Simulation summary

[r2SCAN+rVV10] C11H11F3N2O3S (P-1): electron effective mass at 12° from [1−10] = 6.8 m0, electron effective mass m* along a direction tilted 26° from the reciprocal axis a* = 10 m0